Calculated properties

[WC] monoclinic Al₈Cu₃Rh [C2], neutral V_Al defect (site 4 of 4), 36-atom supercell: N(E) within ~0.4 eV of EF = 0.377 states/eV per atom
[LDA] tetragonal Ta₄N₅ [I4/m], S_N defect (5-fold site), sublattice concentration 1/20: N(E) within ~0.4 eV of EF = 0.216 states/eV per atom
[GGA-PBE] ReHf₂S₃Se₃, two-dimensional crystal (remark: doubtful): N(E) within ~0.4 eV of EF = 0.558 states/eV per atom
[GGA-PBEsol] cubic Nb₃Ti [Fm-3m]: N(E) within ~0.4 eV of EF = 1.638 states/eV per atom
[GGA-PBE] WMoN2 [Pmm2]: N(E) within ~0.4 eV of EF = 0.541 states/eV per atom
[GGA-PBE] trigonal NbTaTiC₃ [P3m1], neutral V_Ti defect, 24-atom supercell: N(E) within ~0.4 eV of EF = 0.275 states/eV per atom
[GGA-PBE] rhombohedral NiCoO₂ [R-3m], Sb_Ni defect, sublattice concentration 1/7: N(E) within ~0.4 eV of EF = 0.624 states/eV per atom, spin polarization near the Fermi level = -68.89 %, total spin magnetic moment of the cell = 8.002 μB, maximum atom-resolved spin moment = 2.314 μB
[PW91] tetragonal Ni₂YSi₂ [I4/mmm], In_Si defect, sublattice concentration 1/10: N(E) within ~0.4 eV of EF = 0.582 states/eV per atom
[GGA-PBE] tetragonal Mg₃Li₂As₂S [P4/mmm], Sb_As defect, sublattice concentration 1/8: N(E) within ~0.4 eV of EF = 0.168 states/eV per atom
[LDA] In2CO [R3m], N substituting for O, 1 in 7: N(E) within ~0.4 eV of EF = 0.181 states/eV per atom
[r²SCAN] monoclinic WAs₂ [C2/m], neutral V_As defect (6-fold site), 36-atom supercell: N(E) within ~0.4 eV of EF = 0.447 states/eV per atom
[r²SCAN] hexagonal TiWTe₄ [P-6m2] (remark: doubtful: the average over energy may be far from the value at the Fermi level itself, and can even change the other way): N(E) within ~0.4 eV of EF = 0.326 states/eV per atom